Simulation summary

Sn3Ge3Se2Te4 (space group Cm) by rVV10 (remark: doubtful: the cell's symmetry or starting geometry may have kept it from a lower structure) → average electron effective mass 0.19 m₀
ordered Hf0.75Ti0.25N (space group I4/mmm) by HSE06 hybrid DFT → N(E) within ~0.2 eV of EF 0.285 states/eV per atom
Zn2TiGeO6 (space group R3) by HSE06 hybrid DFT → V/N 9.8 Å³/atom
HfBC (space group P6_3/mmc) by DFT (PBEsol) → room-temperature resistivity 20.7 μΩ·cm
Na3Ag3Sb2 (space group R-3m) by DFT (PBEsol) → lowest optical phonon frequency at Γ (imaginary shown as negative) 43.10 cm^-1
TiIrMgAl (space group F-43m) by evGW@r2SCAN → calculated energy gap 1.45 eV
Nb3C2P (space group P63/mmc) by N12 → V/N 12.2 Å³/atom
CaCdCu4O6 (space group Pmm2), +1.5% biaxial strain in the (100) plane by r2SCAN+SOC → V/N 12.2 Å³/atom
SrGeF (space group R-3m) by mBJ → average electron effective mass 0.13 m₀
RbNiAsF6 (space group P3) by CHGNet 0.3.0 (machine-learned potential) (remark: doubtful) → V/N 18.0 Å³/atom
iridium monoboride (space group Cmcm), on the lattice of NiB by r2SCAN meta-GGA → total EPC strength λ 0.687, electron MFP at 300 K 5.958 nm
HfTiPt2W2 (space group Imm2) by HSE06 hybrid DFT → calculated energy gap 0.00 eV
Zn4SSe2Te (space group Cmmm) by r2SCAN meta-GGA → lowest optical phonon frequency at Γ (imaginary shown as negative) -92.15 cm^-1
La2Ti2GeO9 (space group C2/m) by MACE-MPA-0 (machine-learned potential) → V/N 13.2 Å³/atom
Ti4SnPN2 (space group P-6m2) by r2SCAN meta-GGA → V/N 13.2 Å³/atom
GaAl6Sb7 (space group I-4m2) by DFT (PBEsol) → polycrystalline shear wave velocity 2.578 km s⁻¹, Debye temperature ΘD from the average sound velocity 277.6 K
BeZn3Te4 (space group P3m1) by r2SCAN meta-GGA → V/N 27.1 Å³/atom
Ac4N2SeO2 (space group C2/m) by MACE-MPA-0 (machine-learned potential) → formation energy from the elements -2.10 eV atom⁻¹
Nb8In (space group Fmmm) by DFT (PBEsol) → lowest optical phonon frequency at Γ (imaginary shown as negative) 82.71 cm^-1
Co2HfSi2 (space group I4/mmm), -2% biaxial strain in the (110) plane by r2SCAN meta-GGA → lowest optical phonon frequency at Γ (imaginary shown as negative) 140.1 cm^-1
InAl4P3As2 (space group R3m), at 1.5 GPa by DFT (PBEsol) → calculated min. direct gap 1.814 eV
Ga3Al3P2Sb4 (space group P3m1), -0.75% uniaxial strain along [11-20] by HSE06 hybrid DFT → calculated energy gap 0.20 eV
Sr2SBr2 (space group R-3m) by r2SCAN+rVV10 → formation energy from the elements -2.54 eV atom⁻¹
ordered SnSe1.5Te0.5 (space group P3m1) by HSEsol → N(E) within ~0.2 eV of EF 0.098 states/eV per atom